{"compound": "O-deficient site (V_O) with added H close to the a-SiO2/a-InGaZnO4 interface", "system": "distance from interface 1 into the amorphous SiO2: 0.3 Å", "method": "HSE06 hybrid DFT", "remark": "one site in one model; a nearby site is lower; a lower state of another sort isn't counted; the passivant doesn't stay bonded at the defect; its depth differs with its charge; not checked against measurements", "passivation energy with respect to molecular H2 for E_F at midgap of amorphous InGaZnO4 (exothermic < 0) [eV]": -1.48}